* Bi2 Mg1 Y1 [P4/nmm, #129]: r2SCAN+rVV10 ρλ along the worst axis 80.0 ×10⁻¹⁶ Ω m², spin polarisation of the current -2 %
* As4 Fe3 Pt1 [Pm, #6]: r2SCAN meta-GGA ρλ along the worst axis 31.5 ×10⁻¹⁶ Ω m², spin polarisation of the current 29 %
* B3 Rh1 V1 [Cmcm, #63]: r2SCAN meta-GGA ρλ along the worst axis 28.6 ×10⁻¹⁶ Ω m²
* Ag2 Ca3 In4 [C2/m, #12]: r2SCAN meta-GGA ρλ along the worst axis 37.6 ×10⁻¹⁶ Ω m²
* In2 Te6 Zr3 [C2/m, #12]: r2SCAN+rVV10 ρλ along the worst axis 182 ×10⁻¹⁶ Ω m²
* Sr3Pd4Ge2 [C2/m]: r2SCAN meta-GGA ρλ along the worst axis 65.5 ×10⁻¹⁶ Ω m²
* YCuAg [P21/c]: r2SCAN meta-GGA ρλ along the worst axis 21.3 ×10⁻¹⁶ Ω m²
* Co2 Fe1 Sb2 Sc1 [Pmn2_1, #31]: r2SCAN meta-GGA ρλ along the worst axis 166 ×10⁻¹⁶ Ω m², spin polarisation of the current 100 %
* Cu2 Pd1 Sc4 Zn1 [R-3m, #166]: r2SCAN meta-GGA ρλ along the worst axis 13.4 ×10⁻¹⁶ Ω m²
* Fe3 Ni4 Pt4 [Immm, #71]: r2SCAN meta-GGA ρλ along the worst axis 19.4 ×10⁻¹⁶ Ω m², spin polarisation of the current 55 %
* Al2 Ce5 Ru3 [R3, #146]: r2SCAN meta-GGA ρλ along the worst axis 50.2 ×10⁻¹⁶ Ω m², spin polarisation of the current -34 %
* Al2 Sr1 Zn1 [Cmcm, #63]: r2SCAN meta-GGA ρλ along the worst axis 23.6 ×10⁻¹⁶ Ω m²